Computed values

Q: What does r2SCAN give for IrPdZn₆ [Pmm2, no. 25]?
A: The Ir-site V_zz is -5.45 ×10²¹ V/m², the EFG asymmetry parameter η at the Ir site is 0.80, the absolute value of eQV_zz/h at the iridium nucleus is 108 MHz and the highest zero-field quadrupole resonance frequency of the Ir nuclei is 59.2 MHz.

Task: estimate the HSE06 + spin-orbit coupling result for free holes in CuGaHg₂Te₄ [I4̄2m, no. 121].
Answer: peak τ-scaled power factor σS²/τ at room temperature 4.7 ×10¹⁰ W/(m K² s), peak τ-scaled power factor σS²/τ at 600 K 14 ×10¹⁰ W/(m K² s) and peak τ-scaled power factor σS²/τ at 900 K 26 ×10¹⁰ W/(m K² s)

Task: estimate the r2SCAN + spin-orbit coupling result for MnFeGa [I4mm].
Answer: magnetocrystalline anisotropy constant 0.29 MJ/m³, magnetocrystalline anisotropy (MCA) 0.037 meV per magnetic atom, anisotropy field 0.43 T, magnetic hardness parameter κ 0.35 and upper limit of the energy product 444 kJ/m³

Task: estimate the HSE06 + spin-orbit coupling result for free holes in SZn [P3m1, no. 156].
Answer: Seebeck coefficient S at T = 600 K and doping concentration 1e+18 cm⁻³ 659 μV/K, Seebeck coefficient S at T = 600 K and doping concentration 1e+19 cm⁻³ 462 μV/K and Seebeck coefficient S at T = 600 K and doping concentration 1e+20 cm⁻³ 271 μV/K

Q: What does HSE06 give for Ag₄BiF₈ [R3̄m, no. 166]?
A: The calculated band gap E_g is 0.1 eV.

Task: estimate the r2SCAN+rVV10 with HSE06 band edges result for F4̄3m AlP(110) grown on I4/mmm Bi₂O₂Se(103).
Answer: conduction band offset ΔE_c (positive if lower in Bi₂O₂Se) 1.26 eV

Q: What does r2SCAN + spin-orbit coupling give for Ca₃EuI₈ [R3̄m, no. 166]?
A: The magnetocrystalline anisotropy constant is 0.052 MJ/m³ and the magnetocrystalline anisotropy (MCA) is 0.16 meV per magnetic atom.

Task: estimate the r2SCAN+rVV10 result for the P3̄1m Ta₂N(112̄1̄)/R3m GeTe(112̄0) interface.
Answer: interface dipole Δ -0.13 eV